- Sr₂H₃I [P3̄m1], [11̄00] axis strained uniaxially by +2%: DFT-PBE lowest optical-branch frequency at the BZ center (negative for an imaginary mode) 64.61 cm-1, ε_∞ (isotropic average) 4.524, orientationally averaged refractive index in the long-wavelength limit 2.127
- Ni-Cu-Al compound NiCuAl₂ [P4/mmm], biaxially strained by +1.2% in the (001) plane: DFT-PBEsol lowest optical-branch frequency at the BZ center (negative for an imaginary mode) 151.6 cm-1
- ordered Sn₀.₅Si₀.₅O₂ [Pmn2₁]: DFT-PBEsol lowest optical-branch frequency at the BZ center (negative for an imaginary mode) 124.9 cm-1, ε_∞ (isotropic average) 4.074, orientationally averaged refractive index in the long-wavelength limit 2.018
- wurtzite InSb [P63mc]: DFT-PBE lowest optical-branch frequency at the BZ center (negative for an imaginary mode) 29.59 cm-1
- TiMoN2 [R-3m]: SevenNet-0 (machine-learned potential) lowest optical-branch frequency at the BZ center (negative for an imaginary mode) 140.3 cm-1
- ordered In₀.₅Al₀.₅ [R3̄m]: optB88-vdW lowest optical-branch frequency at the BZ center (negative for an imaginary mode) 38.09 cm-1
- SnPbGe2 [P-4m2]: RPBE lowest optical-branch frequency at the BZ center (negative for an imaginary mode) 40.47 cm-1
- In₃PAsSb [P3m1]: DFT-PBEsol lowest optical-branch frequency at the BZ center (negative for an imaginary mode) 29.97 cm-1